Computed values

- LuScC (F-43m), dilute O solute: r2SCAN heat of solution of O on C's site -6.52 eV, heat of solution of O on C's site at saturation 0.33 eV, change of volume by one atom of O on C's site -8.0 Å³